First-principles data

Calculations on orthorhombic Ru<sub>2</sub>CoCu (space group Pmmm) ((001) plane strained biaxially by -1.5%) with GGA-PBE (remark: doubtful) yield a density of states within about 0.2 eV of the Fermi energy of 1.373 states/eV per atom and a mean Fermi speed of 2.999 10⁵ m/s.

With GGA-PBEsol, we obtain for hexagonal Pd<sub>6</sub>Ge<sub>2</sub>Si (space group P-6) a ΔE<sub>f</sub> of -0.64 eV atom⁻¹.

With MS2, we obtain for NaAgIn2S4 (space group C2/m) (remark: doubtful: it includes the strain energy of another functional's geometry) a ΔE<sub>f</sub> of -0.65 eV atom⁻¹.

With r²SCAN, we obtain for monoclinic GeSi<sub>3</sub>O<sub>8</sub> (space group C2/m) ((100) plane strained biaxially by +2%) an ε<sub>s</sub> of 11.9.

With SCAN, we obtain for a sheet of NiO2 (remark: without LO-TO splitting) a highest phonon wavenumber at q = 0 (without LO–TO splitting) of 704 cm⁻¹.

With DFT-LDA, we obtain for CCTO (CaCu<sub>3</sub>Ti<sub>4</sub>O<sub>12</sub>) ((111) plane strained biaxially by +1.5%) a net magnetization of 0.00 μ_B/atom.

Calculations on orthorhombic Ag<sub>6</sub>AlSb (space group Pmm2) with MACE-MPA-0 (machine-learned potential) yield a Hill shear modulus of 18.13 GPa, a Young's modulus (Voigt–Reuss–Hill average) of 50.29 GPa, a Voigt-Reuss-Hill Poisson ratio ν<sub>VRH</sub> of 0.387, a v<sub>L</sub> (polycrystal) of 3.332 km/s, a transverse wave speed c<sub>T</sub> in a polycrystalline solid of 1.431 km/s and a Debye temperature from elastic constants of 181.5 K.

With rSCAN, we obtain for IrPtSi2 (space group Pmm2) a ΔE<sub>f</sub> of -0.55 eV atom⁻¹.